Simulation summary

[r2SCAN] CuSr₃Ge₃ (C2/m): number of electrons in occupied 3d states per Cu atom = 9.8, copper 3d band centre (filled states only, Fermi level at zero) = -2.85 eV, number of electrons in occupied 4s states per Ge atom = 1.6, germanium 4s band centre (filled states only, Fermi level at zero) = -8.15 eV, number of electrons in occupied 4p states per Ge atom = 3.6, germanium 4p band centre (filled states only, Fermi level at zero) = -1.94 eV
[r²SCAN+rVV10] Tl3Sc2InTe6 (C2/m): number of electrons in occupied 6s states per Tl atom = 1.9, thallium 6s band centre (filled states only, Fermi level at zero) = -5.33 eV, number of electrons in occupied 6p states per Tl atom = 1.1, number of electrons in occupied 3d states per Sc atom = 1.6, scandium 3d band centre (filled states only, Fermi level at zero) = -2.47 eV, number of electrons in occupied 5s states per In atom = 1.1
[r2SCAN] Sr2Mg3Zn6 (Cmmm): number of electrons in occupied 3d states per Zn atom = 10, zinc 3d band centre (filled states only, Fermi level at zero) = -7.47 eV
[r2SCAN] IrRuLa₂Ge₄ (Amm2): number of electrons in occupied 5d states per La atom = 2.1, lanthanum 5d band centre (filled states only, Fermi level at zero) = -2.54 eV, number of electrons in occupied 4f states per La atom = 0.2, lanthanum 4f band centre (filled states only, Fermi level at zero) = -1.67 eV, number of electrons in occupied 4d states per Ru atom = 7.5, ruthenium 4d band centre (filled states only, Fermi level at zero) = -2.11 eV
[r2SCAN] Al₂LaGe₂ (I4/mmm): number of electrons in occupied 5d states per La atom = 2.2, lanthanum 5d band centre (filled states only, Fermi level at zero) = -2.90 eV, number of electrons in occupied 4f states per La atom = 0.2, lanthanum 4f band centre (filled states only, Fermi level at zero) = -1.75 eV, number of electrons in occupied 3p states per Al atom = 1.9, aluminum 3p band centre (filled states only, Fermi level at zero) = -5.43 eV
[r2SCAN] α-Ta₅Si₃ (I4/mcm): number of electrons in occupied 5d states per Ta atom = 4.2, tantalum 5d band centre (filled states only, Fermi level at zero) = -2.99 eV, number of electrons in occupied 3p states per Si atom = 2.9, silicon 3p band centre (filled states only, Fermi level at zero) = -4.50 eV
[r²SCAN+U] FeNi₃Y₄O₁₂ (P1̄): number of electrons in occupied 2p states per O atom = 5.0, oxygen 2p band centre (filled states only, Fermi level at zero) = -3.05 eV
[r2SCAN] AlAu₃Ba₃ (C2/m): number of electrons in occupied 5p states per Ba atom = 6.0, barium 5p band centre (filled states only, Fermi level at zero) = -14.25 eV, number of electrons in occupied 5d states per Au atom = 9.8, gold 5d band centre (filled states only, Fermi level at zero) = -4.73 eV, number of electrons in occupied 3p states per Al atom = 2.7, aluminum 3p band centre (filled states only, Fermi level at zero) = -2.58 eV
[r²SCAN+rVV10] InCuF₆ (C2/m): number of electrons in occupied 3d states per Cu atom = 8.7, centre of gravity of the occupied Cu 3d states with respect to the top of the valence band = -3.08 eV, number of electrons in occupied 5s states per In atom = 0.4, centre of gravity of the occupied In 5s states with respect to the top of the valence band = -4.47 eV, number of electrons in occupied 5p states per In atom = 0.5, centre of gravity of the occupied In 5p states with respect to the top of the valence band = -2.82 eV
[r2SCAN] SnIrY (P6̄2m): number of electrons in occupied 5p states per Sn atom = 2.8, tin 5p band centre (filled states only, Fermi level at zero) = -3.12 eV
[r²SCAN+U] Ta₂NiTe₂O₁₀ (P1̄): number of electrons in occupied 5p states per Te atom = 1.8, centre of gravity of the occupied Te 5p states with respect to the top of the valence band = -4.64 eV, number of electrons in occupied 2p states per O atom = 5.0, centre of gravity of the occupied O 2p states with respect to the top of the valence band = -2.84 eV
[r²SCAN+rVV10] NpSc₂Ag₂Se₆ (C2/m): number of electrons in occupied 4p states per Se atom = 4.7, centre of gravity of the occupied Se 4p states with respect to the top of the valence band = -2.39 eV